Calculated properties

Compound	Functional	min. Os-Os interatomic distance, d_min [Å]
(31-43) twin boundary in hexagonal close-packed osmium	r²SCAN	2.34